First-principles data

Calculations on an O atom (in C2H7O3Sn; bonded to H and Sn) of the adsorbed product of the step O-Sn(OMe)3* + H2O → O-Sn(OH)(OMe)2* + MeOH (earlier: Sn(OMe)4 monomer binds at O-H and loses OMe as MeOH) on hydroxylated wurtzite ZnO(0001), with 5.6 bridging OH per nm² (coverage 0.92 per nm²) with r2SCAN ΔSCF on r2SCAN+rVV10 geometries (remark: its lab check passed, but had no case like this; the slab has an unscreened polarization field; the product may have lower forms) yield an O 1s core-level shift from the substrate line (final-state part only) of 1.46 eV.
With PBEsol ΔSCF on HSE06+D3(BJ) geometries, we obtain for an O atom (bonded to 2 Al at 1.71 to 1.72 Å with an angle of 116°; 0.0 Å from the defect's centre; 1.1 Å into the amorphous Al2O3 from the interface) at an O dangling bond (backed by two Al) (charge -1; 1.1 Å into the amorphous Al2O3 from the interface) in a stack of a-Al₂O₃-coated MoS₂ monolayer (remark: atoms' shifts narrowly missed their lab check; one small model of the interface; includes a wider rearrangement of the stack) a final-state relaxation contribution to the O 1s BE shift vs. the same atom with no defect of -0.54 eV.